DFT (PBEsol) predicts that CoAuO2 [R-3m] has a modulus of rigidity of 69 GPa and a tensile modulus of 187 GPa.
r2SCAN meta-GGA predicts that SrAuAl4 [Cmcm] has a modulus of rigidity of 49 GPa and a tensile modulus of 120 GPa.
HSE06+D3 gives HgSe2Zn [P3221, #154] a total magnetic moment per atom of 0.0 μ_B/atom.
HSE06+D3 gives AuBeCuSnTe4 [I-4, #82] an E_form of -0.2 eV/atom.
r²SCAN with the gap of HSE06, with independent particles predicts that S24Sb9Sc7 [P1, #1] (gap: HSE06, wavelength: 1310, height: 262) has a maximum refractive index over all polarization directions at a wavelength of 1310 nm of 3.22.
r2SCAN meta-GGA predicts that CaN2W [R3m, #160] has an E_form of -1.0 eV/atom.
r²SCAN+rVV10 gives Cs3H4I4Rb5S4 [P4, #75] a volume of 32 Å³ per atom.
r²SCAN, from the optical spectrum gives Ba4LaO4 [I4/m, #87] a plasma frequency of the Drude term of 3.33 eV.
HSE06 hybrid DFT predicts that O8Pd6Te [Fm-3m, #225] has a theoretical energy band gap of 1.2 eV.
r²SCAN+rVV10 predicts that Al3CdCuSb2Te3 [Imm2, #44] has a modulus of rigidity of 23 GPa and a tensile modulus of 61 GPa.
r²SCAN+rVV10 gives Lu2PoS2 [Immm] a modulus of rigidity of 29 GPa and a tensile modulus of 73 GPa.
r2SCAN meta-GGA predicts that GeTc6V [P4/mmm, #123] (nonmagnetic calculation) has an E_form of -0.1 eV/atom.
r2SCAN meta-GGA gives Mg3Mn2Mo7N14OZn3 [P3m1, #156] a volume of 10 Å³ per atom.
r2SCAN meta-GGA predicts that LaNb3O8 [Amm2, #38] has a minimum plasma energy over polarizations of 0.15 eV, a ratio of the two largest principal plasma energies (smaller/larger) of 0.62, an integrated solar absorptance A_sol of an optically flat surface of 64 %, a daylight transmittance at a film thickness of 10 nm of 81 %, a −Re(ε)/Im(ε) at a wavelength of 633 nm of 0.00 and a reflectivity R(λ = 633 nm) of 31 %.
DFT (PBEsol) gives CuLiSi [Pnma, #62] (wavelength: 532, thickness: 10) a minimum plasma energy over polarizations of 3.96 eV, a ratio of the two largest principal plasma energies (smaller/larger) of 0.87, a width of the transparency window above the lowest plasmon of 0.00 eV, a reflectivity R(λ = 532 nm) of 69 %, a −Re(ε)/Im(ε) at a wavelength of 532 nm of 0.83 and a lightness in CIE L*a*b* colour space of 87.
derived from HSE06 and from r²SCAN's bands fitted to HSE06's (with spin-orbit coupling) gives perovskite-type CdGeO3 (temperature: 300, bands: hse06, carriers: electrons, doping: 19) a theoretical energy gap including spin-orbit interaction of 2.94 eV.
r2SCAN meta-GGA gives the (210) rutile CoO2 surface a work function of 7.0 eV.
r2SCAN meta-GGA gives Pt2Ta [Immm, #71] a theoretical energy band gap of 0.0 eV.
r²SCAN+rVV10 predicts that Tl2ScInS4 [P-3m1] has an E_form of -1.2 eV/atom.
Boltzmann equation in PET-MAD, on a structure that the potential relaxed and DFT didn't gives Be3PoTe2 [I-4m2, #119] (temperature: 300) a mean LTC at room temperature (phonon Boltzmann equation, machine-learned force field) of 37.50 W/(m·K), a largest eigenvalue of the κl tensor at room temperature (MLIP + BTE) of 43.00 W/(m·K), a lattice contribution to the thermal conductivity at room temperature, minimized over direction (Boltzmann equation, ML interatomic potential) of 26.50 W/(m·K), a ratio of maximum to minimum directional lattice thermal conductivity at room temperature from the Boltzmann transport equation with a machine learning interatomic potential of 1.62, a direction-averaged LTC in the isotopically pure limit at room temperature (MLP-based phonon BTE) of 46.90 W/(m·K) and a mode-averaged relative phonon linewidth ⟨Γ/ω⟩ (MLFF + BTE, 300 K) of 0.41 %.
r²SCAN+U gives the (10-4) Mg8Mn2Ni3O13 surface [Cm, #8] a γ_surf of 1.0 J m-2.
AMSET without the carriers' screening of phonons (r²SCAN's bands fitted to HSE06's, with spin-orbit coupling) gives Cd2P3SbSn2 [C2, #5] a POP share of the total electron scattering rate at room temperature (pure crystal) of 95 %, a ratio of the maximum n-type power factor along the best axis to the worst-axis power factor at the same carrier concentration (AMSET, 300 K) of 1.2, a peak n-type thermoelectric power factor S²σ at room temperature along the most favorable axis, from AMSET of 9.0 μW/(cm K²), an AMSET n-type conductivity at room temperature for n = 10¹⁹ cm⁻³ of 1521 S/cm and an electron drift mobility μ computed using AMSET at a carrier density of 10¹⁹ cm⁻³ and 300 K of 949 cm²/(V s).
rev-vdW-DF2 gives Se2SnTa [P63/mmc, #194] a density of 8.05 g/cm³, an energy above the convex hull of competing phases of -20 meV atom⁻¹ and an electronic density of states at the Fermi level N(EF) of 0.35 per eV per atom.
PBE0 predicts that erbium aluminum garnet (Al5Er3O12) (remark: without LO-TO splitting) has a highest phonon wavenumber at q = 0 (without LO–TO splitting) of 882 cm-1.
r²SCAN+rVV10 gives KNaO6Ta2 [R3, #146] an E_form of -2.9 eV/atom.
DFT (PBEsol) predicts that ErLuTe2 [R-3m, #166] has an E_form of -1.2 eV/atom.
HSE06+D3 predicts that SnSe [R-3m] has a density of 6.12 g/cm³. As measured, SnSe (Pnma) has a density of 6.2 g/cm³.
strained cells' stresses (r²SCAN+rVV10) predicts that MgNa2Si [P63/mmc, #194] (temperature: 600, bands: hse06, carriers: holes, doping: 19) has a longitudinal elastic modulus (AMSET input) of 66 GPa.
an independent-particle absorption spectrum (r²SCAN, shifted to HSE06's gap) predicts that Nb3O6Sc [P6322, #182] (gap: HSE06, wavelength: 1550, thickness: 500) has a theoretical absorption onset offset E_onset − Eg of 0.01 eV, a real part of the complex refractive index at 1550 nm of 2.96 and a birefringence Δn at 1550 nm of 0.884.
r2SCAN meta-GGA gives the (11-28) surface of YGaAl [P63/mmc] a work function of 3.6 eV.
r2SCAN meta-GGA gives L12 Fe3Ga a hyperbolic bandwidth of 0.00 eV, a C*ab of 8, a lightness in CIE L*a*b* colour space of 85, an a* of 2, a CIE 1976 colour parameter b* of 8 and a minimum plasma energy over polarizations of 3.69 eV.
linear response in LDA predicts that ScPt2Be3 [P6/mmm] has a max. Stoner factor of 0.44.